Calculated properties

Formula; Symmetry; Case; Functional; Remark; Substitution energy [eV]
alpha-TiNI; Pmmn; Br substituting for I, 1 in 8; PBE+D3(BJ); -; -0.50
ZrAl3 intermetallic; C2/m; tungsten dopant on a zirconium site, 1 in 8; AM05; doubtful: it includes the strain energy of another functional's geometry; 2.23
MgCdS2; P3m1; P substituting for S (next to 1 Cd and 3 Mg), 1 in 18; SCAN; doubtful: it includes the strain energy of another functional's geometry; 3.37
manganese bismuth selenide (MnBi2Se4); P-1; tin dopant on a bismuth site (7-fold site), 1 in 8; r²SCAN; not the ground state; 0.23
Mg3Zn2O5; C2/m; Al substituting for Zn, 1 in 6; PET-OMAD-S (machine-learned potential); -; -1.81
NbWS4; P-6m2; Sb substituting for Nb, 1 in 4; vdW-DF; doubtful: it includes the strain energy of another functional's geometry; 5.16
calcium silver gallium antimonide (CaAgGaSb2); P3m1; indium dopant on a calcium site, 1 in 6; PET-OMAD-S (machine-learned potential); -; 2.17
zirconium niobium carbide (ZrNbC2); R-3m; tungsten dopant on a niobium site, 1 in 7; PBEsol; -; 1.27
tin carbide (Sn5C3); P-43m; gallium dopant on a tin site (4-fold site), 1 in 20; MACE-MPA-0 (machine-learned potential); -; -0.88
ordered LiTa0.5Nb0.5O3; R3; lead dopant on a lithium site (site 1 of 2), 1 in 8; PBEsol; doubtful: it includes the strain energy of another functional's geometry; 4.31
MgSnSTe; R3m; selenium dopant on a sulfur site, 1 in 13; LDA; -; 0.30
SnSi2Ge3; Cm; C substituting for Ge (next to 2 Si and 2 Sn), under +2.4% of biaxial strain in the (001) plane, 1 in 15; PET-OMat-S (machine-learned potential); -; 1.79
Mg3PAs; Pm; aluminum dopant on a magnesium site (site 2 of 3), 1 in 18; PBE; doubtful: it includes the strain energy of another functional's geometry; 1.11
La3CuGeSe7; P63; arsenic dopant on a selenium site (site 1 of 3), 1 in 14; SCAN; doubtful: it includes the strain energy of another functional's geometry; 2.28
iron niobium oxide (FeNbO4); Cmmm; fluorine dopant on an oxygen site (next to 1 Fe and 2 Nb), 1 in 24; PBE; -; -1.04
GeBi2Te4; R3m; Sb substituting for Ge, 1 in 4; rev-vdW-DF2; doubtful: it includes the strain energy of another functional's geometry; 0.38